Simulation summary

TiN(100) (clean surface), reaction Ru(EtCp)2 → C14H17Ru* + H* (by C-H scission, on the surface's metal atoms; Ru(EtCp)2 = bis(ethylcyclopentadienyl)ruthenium) at a full inhibitor layer of (dimethylamino)dimethyl(octyl)silane (bound by SiMe2(nOct)(NMe2) → SiC12H28N* + ½ H2; 1.1 per nm²), 1.78 nm² cell, gas at 10 Pa by transition-state theory on rev-vdW-DF2//r2SCAN+rVV10 (remark: not checked against measurements; its electronic state is in doubt; with estimated vibrations) => Arrhenius activation energy E_a with the adsorbed state as initial state, T = 250 °C 1.66 eV, log10 of the rate constant from the adsorbed state in s⁻¹ at 250 °C -2.5
amorphous Si3N4 with 4.3 NH2 and 4.3 NH per nm², carrying the product of CoCp(CO)2 → Co(C5H5)(CO)* + CO, reaction Co(C5H5)(CO)* + H2 → Co(C5H5)(CO)(H2) (which leaves the surface, with the co-reactant's H-H bond parted), 1.16 nm² cell, gas at 10 Pa by transition-state theory on HSE06-D3(BJ)//r2SCAN+rVV10 (remark: not checked against measurements; a lower path may exist; a spin crossing wasn't calculated; a structure isn't fully relaxed; its edge-sharing tetrahedra may be unusually reactive; its electronic state is in doubt; one patch of a glass that a learned potential made; the precursor's own reaction is doubtful; the slab has a lower form) => Arrhenius activation energy E_a with the adsorbed state as initial state, T = 250 °C 0.76 eV, log10 of the rate constant from the adsorbed state in s⁻¹ at 250 °C 5.5, log10(k_rev/s⁻¹) at 250 °C 7.0, base-10 logarithm of the reactive sticking coefficient, 250 °C -7.7
Co (0001), bare, reaction [C4H9O3P]H* + MoO2Cl2 → [C4H9O3P]MoOCl2(OH)* at a full inhibitor layer of butylphosphonic acid (bound by BuPO3H2 → PC4H10O3* + ½ H2; 5.4 per nm²), less one molecule per cell,, 1.47 nm² cell, gas at 10 Pa by transition-state theory on optB88-vdW//r2SCAN+rVV10 (remark: not checked against measurements; from a constrained structure, not a true saddle; the top may be a constrained point on the way into the layer; with estimated vibrations) => Arrhenius activation energy E_a with the adsorbed state as initial state, T = 400 °C 0.90 eV, log10 of the rate constant from the adsorbed state in s⁻¹ at 400 °C 5.5, log10(k_rev/s⁻¹) at 400 °C 4.3, log10 of the forward turnover frequency in s⁻¹ at 400 °C, neglecting the reverse reaction -1.1
bare CoSi2(111), ending in a Si-Co-Si trilayer, reaction [C4H9S]* + MoCl5 → Cl* + [C4H9S]MoCl4 at a full inhibitor layer of butanethiol (bound by BuSH → C4H9S* + H*; 3.6 per nm²), 1.10 nm² cell, gas at 10 Pa by transition-state theory on r2SCAN+rVV10 (remark: not checked against measurements; each molecule is taken to wait as the bound ion; the adsorbed precursor is ionized, so this holds only at about one per cell; with estimated vibrations) => Arrhenius activation energy E_a with the adsorbed state as initial state, T = 400 °C 1.76 eV, log10 of the first-order pre-exponential factor for reaction of the adsorbed species in s⁻¹ at 400 °C 11.2, log10 of the rate constant from the adsorbed state in s⁻¹ at 400 °C -2.0
W (110), bare, reaction [C6H5N]H* + Mo(NtBu)2(NMe2)2 → [C6H5N]Mo(NtBu)2(NMe2)* + HNMe2 (Mo(NtBu)2(NMe2)2 = bis(tert-butylimido)bis(dimethylamido)molybdenum) at a full inhibitor layer of aniline (bound by aniline → C6H6N* + ½ H2; 2.7 per nm²), less one molecule per cell,, 1.48 nm² cell, gas at 10 Pa by transition-state theory on optB88-vdW//r2SCAN+rVV10 (remark: not checked against measurements; with estimated vibrations) => Arrhenius activation energy E_a with the adsorbed state as initial state, T = 250 °C 0.65 eV, log10 of the rate constant from the adsorbed state in s⁻¹ at 250 °C 3.0, log10(k_rev/s⁻¹) at 250 °C 8.5, base-10 logarithm of the reactive sticking coefficient, 250 °C -4.7
hydroxyl-covered hexagonal La2O3(0001) (OH coverage 10.0 nm⁻²), reaction O-H* + HfCp(NMe2)3 → O-Hf(C5H5)(NMe2)2* + HNMe2 (HfCp(NMe2)3 = (cyclopentadienyl)tris(dimethylamido)hafnium), 1.20 nm² cell, gas at 10 Pa by transition-state theory on ωB97M-V//r2SCAN+rVV10 (remark: r2SCAN+rVV10 missed its lab check on sticking probabilities; includes a rearrangement of the surface; the slab has a lower form; the surface has many forms, and lower ones may exist) => Arrhenius activation energy E_a with the adsorbed state as initial state, T = 250 °C 0.29 eV, log10 of the rate constant from the adsorbed state in s⁻¹ at 250 °C 10.7
amorphous Al2O3 with 7.2 OH per nm², reaction O-H* + MoCl5 → O-MoCl4* + HCl at a full inhibitor layer of trimethoxy(phenyl)silane (bound by SiPh(OMe)3 + H* → SiC8H11O2* + CH4O; 1.8 per nm²), less one molecule per cell,, 1.11 nm² cell, gas at 10 Pa by transition-state theory on HSE06-D3(BJ)//r2SCAN+rVV10 (remark: not checked against measurements; one patch of a glass that a learned potential made; the slab has a lower form; with estimated vibrations) => Arrhenius activation energy E_a with the adsorbed state as initial state, T = 400 °C 0.63 eV, log10 of the rate constant from the adsorbed state in s⁻¹ at 400 °C 8.5, log10(k_rev/s⁻¹) at 400 °C 7.1, base-10 logarithm of the reactive sticking coefficient, 400 °C 0.0
amorphous SiO2 with 4.1 OH per nm², reaction [C10H22Si]H* + RuO4 → [C10H22Si]ORuO2(OH)* at a full inhibitor layer of (dimethylamino)dimethyl(octyl)silane (bound by SiMe2(nOct)(NMe2) + H* → SiC10H23* + C2H7N; 2.8 per nm²), 1.45 nm² cell, gas at 10 Pa by transition-state theory on HSE06-D3(BJ)//r2SCAN+rVV10 (remark: not checked against measurements; its electronic state is in doubt; one patch of a glass that a learned potential made; the reference layer relaxed to a lower form; the slab has a lower form; with estimated vibrations) => Arrhenius activation energy E_a with the adsorbed state as initial state, T = 250 °C 0.95 eV, log10 of the rate constant from the adsorbed state in s⁻¹ at 250 °C 3.2, log10(k_rev/s⁻¹) at 250 °C -9.1, base-10 logarithm of the reactive sticking coefficient, 250 °C -7.2
Ru (0001), bare, reaction Ru(PhEt)(Et-chd) → Ru(PhEt)* + Et-chd* (Ru(PhEt)(Et-chd) = (1-ethyl-1,4-cyclohexadiene)(ethylbenzene)ruthenium) at a full inhibitor layer of (dimethylamino)trimethylsilane (bound by SiMe3(NMe2) → SiC5H14N* + ½ H2; 1.9 per nm²), 1.57 nm² cell, gas at 10 Pa by transition-state theory on rev-vdW-DF2//r2SCAN+rVV10 (remark: not checked against measurements; from a constrained structure, not a true saddle; the inhibitors move aside, over an unknown barrier; with estimated vibrations) => Arrhenius activation energy E_a with the adsorbed state as initial state, T = 250 °C 2.90 eV, log10 of the rate constant from the adsorbed state in s⁻¹ at 250 °C -12.9
hydroxylated monoclinic ZrO2(-111), with 4.5 bridging OH per nm², carrying the product of O-H* + Ru(dmpd)2 → O-Ru(dmpd)* + Hdmpd, reaction Ru(dmpd)* + H2 → RuH(dmpd)* + H* (with that H on an atom that held the fragment), 1.33 nm² cell, gas at 10 Pa by transition-state theory on r2SCAN+rVV10 (remark: not checked against measurements; includes a rearrangement of the surface; the precursor's own reaction is doubtful) => Arrhenius activation energy E_a with the adsorbed state as initial state, T = 250 °C 0.87 eV, log10 of the first-order pre-exponential factor for reaction of the adsorbed species in s⁻¹ at 250 °C 13.8, log10 of the rate constant from the adsorbed state in s⁻¹ at 250 °C 5.4, log10 of the forward turnover frequency in s⁻¹ at 250 °C, neglecting the reverse reaction -1.6
Cu (111), bare, reaction RuO4 → RuO4* (between the inhibitors) at a full inhibitor layer of butyltrihydroxysilane (bound by Si(nBu)(OH)3 → SiC4H11O3* + ½ H2; 5.4 per nm²), less one molecule per cell,, 1.48 nm² cell, gas at 10 Pa by transition-state theory on optB88-vdW//r2SCAN+rVV10 (remark: not checked against measurements; from a constrained structure, not a true saddle; the inhibitors move aside, over an unknown barrier; the reference layer relaxed to a lower form; the top may be a constrained point on the way into the layer; with estimated vibrations) => Arrhenius activation energy E_a with the adsorbed state as initial state, T = 250 °C 0.78 eV, log10 of the rate constant from the adsorbed state in s⁻¹ at 250 °C 4.3, log10(k_rev/s⁻¹) at 250 °C 2.3, base-10 logarithm of the reactive sticking coefficient, 250 °C -4.9
hydroxylated monoclinic HfO2(-111), with 2.3 terminal OH and 2.3 bridging OH per nm², reaction O-H* + MoF6 → O-MoF5* + HF (with that O pulled off the surface), 1.31 nm² cell, gas at 10 Pa by transition-state theory on rev-vdW-DF2//r2SCAN+rVV10 (remark: this method missed its lab check on sticking probabilities; a lower path may exist; includes a rearrangement of the surface; the adsorbed and transition states count from slightly different forms of the surface; the adsorbed molecule has a nearly broken bond; with estimated vibrations) => Arrhenius activation energy E_a with the adsorbed state as initial state, T = 250 °C 0.56 eV, log10 of the rate constant from the adsorbed state in s⁻¹ at 250 °C 7.8
bare TiSi2 (C54) (001), reaction Hf(NMe2)4 → C8H23HfN4* + H* (by C-H scission; Hf(NMe2)4 = tetrakis(dimethylamido)hafnium) at a full inhibitor layer of butanal (bound by butanal → C4H7O* + H*; 3.8 per nm²), 1.57 nm² cell, gas at 10 Pa by transition-state theory on optB88-vdW//r2SCAN+rVV10 (remark: not checked against measurements; an unconfirmed saddle; the inhibitors move aside, over an unknown barrier; the slab has a lower form; with estimated vibrations) => Arrhenius activation energy E_a with the adsorbed state as initial state, T = 250 °C 0.88 eV, log10 of the rate constant from the adsorbed state in s⁻¹ at 250 °C -0.5, base-10 logarithm of the reactive sticking coefficient, 250 °C -8.6
bare tetragonal W2N(001), of the β-Mo2N type, reaction Ru(EtCp)2 → C14H17Ru* + H* (by C-H scission, on the surface's metal atoms; Ru(EtCp)2 = bis(ethylcyclopentadienyl)ruthenium) at a full inhibitor layer of (dimethylamino)trimethylsilane (bound by SiMe3(NMe2) → SiC5H14N* + ½ H2; 2.0 per nm²), 1.46 nm² cell, gas at 10 Pa by transition-state theory on r2SCAN+rVV10 (remark: not checked against measurements; its electronic state is in doubt; the slab has a lower form; the top may be a constrained point on the way into the layer; with estimated vibrations) => Arrhenius activation energy E_a with the adsorbed state as initial state, T = 250 °C 1.18 eV, log10 of the first-order pre-exponential factor for reaction of the adsorbed species in s⁻¹ at 250 °C 11.8, log10 of the rate constant from the adsorbed state in s⁻¹ at 250 °C 0.4, log10(k_rev/s⁻¹) at 250 °C 7.9, base-10 logarithm of the reactive sticking coefficient, 250 °C -8.7
Cu2O(100) with 5.6 bridging OH per nm² (a model of copper's native oxide), carrying the product of O-H* + Ru(dmpd)2 → O-Ru(dmpd)* + Hdmpd, reaction Ru(dmpd)* + H2 → RuH* + Hdmpd, 1.43 nm² cell, gas at 10 Pa by transition-state theory on rev-vdW-DF2//r2SCAN+rVV10 (remark: not checked against measurements; a bond of the adsorbed molecule is much longer than in the gas; a spin crossing wasn't calculated; the precursor's own reaction is doubtful; the reference surface relaxed to a lower form) => Arrhenius activation energy E_a with the adsorbed state as initial state, T = 250 °C 0.14 eV, log10 of the rate constant from the adsorbed state in s⁻¹ at 250 °C 12.0, log10 of the forward turnover frequency in s⁻¹ at 250 °C, neglecting the reverse reaction 1.7
Pt (111), bare, reaction [C2H3O2]* + Ru(tmm)(CO)3 → [C2H3O2]Ru(tmm)(CO)2* + CO (Ru(tmm)(CO)3 = tricarbonyl(trimethylenemethane)ruthenium) at a full inhibitor layer of acetic acid (bound by AcOH → C2H3O2* + ½ H2; 7.2 per nm²), 1.67 nm² cell, gas at 10 Pa by transition-state theory on r2SCAN+rVV10 (remark: not checked against measurements; an unconfirmed saddle; with estimated vibrations) => Arrhenius activation energy E_a with the adsorbed state as initial state, T = 250 °C 2.04 eV, log10 of the rate constant from the adsorbed state in s⁻¹ at 250 °C -7.9, log10(k_rev/s⁻¹) at 250 °C 6.9, base-10 logarithm of the reactive sticking coefficient, 250 °C -22.9